Computed values

Formula & Case & Theory & Remark & Result \\
\hline
amorphous ternary oxide containing gallium and zinc in a mole ratio of 5 to 1 & H atom (neighbours Ga at 1.71 Å (which has 4 O), Ga at 1.84 Å (3 O); nearest O at 2.47 and 2.60 Å) at an O vacancy holding one H (charge 0; as H on metal; the missing O was bonded to 3 Ga; nearest metals Ga at 1.7 Å, Ga at 1.9 Å, Ga at 2.1 Å, Ga at 3.4 Å and Ga at 3.5 Å) & LAK on r²SCAN geometries & not checked against measurements; a learned potential made the glass; it may ionize in a larger cell; this form is never the stable one in HSE06 & one-third of the trace of the ¹H hyperfine tensor 141 MHz; principal hyperfine parameter A$_{ii}$ of ¹H (smallest in magnitude) 128 MHz; ¹H HFCC (intermediate-magnitude principal component) 130 MHz; strongest principal hyperfine coupling to the hydrogen-1 nucleus 164 MHz \\
a-InGaZnO$_{4}$ at a low density of 4.75 g/cm³ & H that isn't a hydroxyl's at an O vacancy holding two H (charge +1; with one electron trapped on metals) & HSE06 on r²SCAN geometries & not checked against measurements; a learned potential made the glass; such forms are almost never the stable ones; some sites aren't minima in HSE06 & mean ¹H A$_{iso}$ over 4 sites 82 MHz; ¹H hyperfine Fermi contact term (minimum over 4 sites) 3 MHz; highest isotropic hyperfine constant a$_{iso}$ of ¹H across 4 sites 263 MHz; 1σ width of the distribution of ¹H isotropic hyperfine couplings over 4 sites 124 MHz \\